Q: What does r²SCAN give for Ni grain-boundary diffusion in the Σ = 11 (113)[1-10] symmetric tilt GB of FCC Rh (remark: this method missed its lab check)?
A: The energy barrier for migration along [1-10] of the pair formed by Ni on a Rh site and a Rh vacancy is 0.92 eV, the energy barrier for migration along [33-2] of the pair formed by Ni on a Rh site and a Rh vacancy is 1.57 eV, the Ni interstitial(cy) migration barrier along [1-10] is 1.74 eV and the Ni interstitial(cy) migration barrier along [33-2] is 1.74 eV.

Q: What does PBEsol give for diffusive transport of nickel along the Rh(111)/TiN(111) coincidence interface (TiN terminated by Ti) (16:13 supercell match, relative rotation 13.9°, with the strain (-0.4% and -0.4%) applied to TiN) (remark: the same calculation in r2SCAN missed its lab check; an idealized interface; metastable, as the host can rebuild around the defect)?
A: The energy barrier for migration along [-101] of the pair formed by Ni on a Rh site and a Rh vacancy is 2.01 eV and the energy barrier for migration along [1-21] of the pair formed by Ni on a Rh site and a Rh vacancy is 2.01 eV.